Simulation summary

Formula, Symmetry, Case, experiment, Method, Result
cassiterite (SnO2), -, -, "a = 4.737, c = 3.186 Å (rutile, 298 K)", HSE06, lattice constant a 4.759 Å; lattice constant c 3.193 Å
YPtPdIn, F-43m, "Cu substituting for Pt, 1 in 8", -, r2SCAN, lattice constant a 6.748 Å; mean distance from the doped site to its 8 nearest neighbours 2.909 Å; change in volume per atom -0.246 %
Al3PAsSb, P3m1, -, -, r2SCAN, lattice constant a 4.082 Å; lattice constant c 20.06 Å
YScCu2O4, P-3m1, "Cl_O defect (site 2 of 2), 1 in 16", -, r2SCAN, lattice constant a 3.431 Å; lattice constant c 11.26 Å; mean distance from the doped site to its nearest neighbour 2.212 Å; change in volume per atom 2.119 %
LaYBi2, R-3m, -, -, r2SCAN, lattice constant a 4.595 Å; lattice constant c 22.45 Å
MgCd3Te4, Cm, "Ga_Cd defect (site 2 of 3), 1 in 12", -, r2SCAN, lattice constant a 17.07 Å; lattice constant b 4.625 Å; lattice constant c 7.997 Å; mean distance from the doped site to its 4 nearest neighbours 2.811 Å; change in volume per atom -0.093 %
chalcopyrite AgGaS2, I-42d, "Ni_Ag defect, 1 in 8", -, HSE06, lattice constant a 5.727 Å; lattice constant c 10.42 Å; mean distance from the doped site to its 4 nearest neighbours 2.382 Å; change in volume per atom -1.885 %
SrZn2, P6/mmm, -, -, r2SCAN, lattice constant a 4.491 Å; lattice constant c 4.302 Å; density 4.826 g/cm³; mean distance to the nearest neighbour 2.852 Å; shortest distance between two atoms 2.593 Å